Calculated properties

Calculations on In-Ga-Zn oxide (amorphous, 3:1:1 metal atomic ratio) (defect-free, quenched sample 5) with r2SCAN ΔSCF (remark: such values missed their lab check; a learned potential made the glass) yield a Δ(ΔBE) vs. crystalline In2O3 (mean O 1s BE minus mean In 3d BE) of 0.05 eV, a change in mean [BE(O 1s) − BE(Ga 2p)] vs. crystalline β-Ga2O3 of -0.40 eV and a Δ(ΔBE) vs. crystalline ZnO (mean O 1s BE minus mean Zn 2p BE) of -0.52 eV.
Calculations on amorphous In-Ga-Zn oxide (In:Ga:Zn = 4:1:1) (defect-free, quenched sample 5) with r2SCAN ΔSCF (remark: such values missed their lab check; a learned potential made the glass) yield a Δ(ΔBE) vs. crystalline In2O3 (mean O 1s BE minus mean In 3d BE) of -0.05 eV, a change in mean [BE(O 1s) − BE(Ga 2p)] vs. crystalline β-Ga2O3 of -0.37 eV and a Δ(ΔBE) vs. crystalline ZnO (mean O 1s BE minus mean Zn 2p BE) of -0.52 eV.
With HSE06 ΔSCF on r2SCAN geometries, we obtain for non-crystalline In-Ga oxide of metal composition In:Ga = 2:1 (defect-free, quenched sample 5) (remark: such values missed their lab check; a learned potential made the glass) a Δ(ΔBE) vs. crystalline In2O3 (mean O 1s BE minus mean In 3d BE) of -0.02 eV and a change in mean [BE(O 1s) − BE(Ga 2p)] vs. crystalline β-Ga2O3 of -0.44 eV.
With HSE06 ΔSCF on r2SCAN geometries, we obtain for amorphous In-Zn oxide (In:Zn = 1:2) (defect-free) (remark: such values missed their lab check; a learned potential made the glass) a change in the average core-level binding-energy difference O 1s minus In 3d from crystalline In2O3, average of 7 quenched samples of -0.05 eV, a lowest shift among 7 quenched samples in the mean O 1s minus In 3d binding-energy difference, referenced to crystalline In2O3 of -0.14 eV, a change in the mean O 1s − In 3d binding-energy difference relative to crystalline In2O3, highest of 7 quenched samples of 0.02 eV, a 1σ spread of the change in the mean binding energy difference (O 1s − In 3d) across 7 quenched samples of 0.06 eV, a change in the average core-level binding-energy difference O 1s minus Zn 2p from crystalline ZnO, average of 7 quenched samples of -0.48 eV and a lowest shift among 7 quenched samples in the mean O 1s minus Zn 2p binding-energy difference, referenced to crystalline ZnO of -0.60 eV.
Calculations on non-crystalline In-Zn oxide of metal composition In:Zn = 1:1 (defect-free) with HSE06 ΔSCF on r2SCAN geometries (remark: such values missed their lab check; a learned potential made the glass) yield a change in the average core-level binding-energy difference O 1s minus In 3d from crystalline In2O3, average of 7 quenched samples of -0.09 eV, a lowest shift among 7 quenched samples in the mean O 1s minus In 3d binding-energy difference, referenced to crystalline In2O3 of -0.16 eV, a change in the mean O 1s − In 3d binding-energy difference relative to crystalline In2O3, highest of 7 quenched samples of -0.01 eV, a 1σ spread of the change in the mean binding energy difference (O 1s − In 3d) across 7 quenched samples of 0.06 eV, a change in the average core-level binding-energy difference O 1s minus Zn 2p from crystalline ZnO, average of 7 quenched samples of -0.49 eV and a lowest shift among 7 quenched samples in the mean O 1s minus Zn 2p binding-energy difference, referenced to crystalline ZnO of -0.55 eV.
Calculations on non-crystalline In-Zn oxide of metal composition In:Zn = 1:3 (defect-free) with HSE06 ΔSCF on r2SCAN geometries (remark: such values missed their lab check; a learned potential made the glass) yield a change in the average core-level binding-energy difference O 1s minus In 3d from crystalline In2O3, average of 7 quenched samples of -0.04 eV, a lowest shift among 7 quenched samples in the mean O 1s minus In 3d binding-energy difference, referenced to crystalline In2O3 of -0.14 eV, a change in the mean O 1s − In 3d binding-energy difference relative to crystalline In2O3, highest of 7 quenched samples of 0.01 eV, a 1σ spread of the change in the mean binding energy difference (O 1s − In 3d) across 7 quenched samples of 0.05 eV, a change in the average core-level binding-energy difference O 1s minus Zn 2p from crystalline ZnO, average of 7 quenched samples of -0.45 eV and a lowest shift among 7 quenched samples in the mean O 1s minus Zn 2p binding-energy difference, referenced to crystalline ZnO of -0.55 eV.
With LAK ΔSCF on r2SCAN geometries, we obtain for non-crystalline In-Ga oxide of metal composition In:Ga = 1:2 (defect-free, quenched sample 6) (remark: such values missed their lab check; a learned potential made the glass) a Δ(ΔBE) vs. crystalline In2O3 (mean O 1s BE minus mean In 3d BE) of 0.32 eV and a change in mean [BE(O 1s) − BE(Ga 2p)] vs. crystalline β-Ga2O3 of -0.16 eV.
Calculations on non-crystalline In-Ga oxide of metal composition In:Ga = 1:5 (defect-free, quenched sample 3) with HSE06 ΔSCF on r2SCAN geometries (remark: such values missed their lab check; a learned potential made the glass) yield a Δ(ΔBE) vs. crystalline In2O3 (mean O 1s BE minus mean In 3d BE) of 0.40 eV and a change in mean [BE(O 1s) − BE(Ga 2p)] vs. crystalline β-Ga2O3 of -0.11 eV.